We ran DFT (PBE) on CsLa2Au3Ge3 (P-6m2) and found that its ΔEf is -0.64 eV per atom.

We ran r2SCAN meta-GGA on monoclinic Ca2RhSi2 (C2/m) and found that its ΔEf is -0.76 eV per atom.

We ran r2SCAN+rVV10 on monoclinic Bi2Pd2Pt7Te6 (Cm) and found that its ΔEf is -0.31 eV per atom.

When orthorhombic Ac2Ni2Hg (Cmmm) is calculated with r2SCAN+rVV10, the ΔEf is -0.36 eV per atom.

We ran r2SCAN meta-GGA on triclinic Na4WO5 (P-1) and found that its ΔEf is -2.18 eV per atom.

We ran r2SCAN meta-GGA on rhombohedral Ba3Cu2H8 (R-3m) and found that its ΔEf is -0.47 eV per atom.

When rhombohedral Ba2PI (R-3m) is calculated with r2SCAN+rVV10, the ΔEf is -1.71 eV per atom.

When tetragonal ZrCuAl5 (P4/mmm) is calculated with r2SCAN meta-GGA, the ΔEf is -0.30 eV per atom.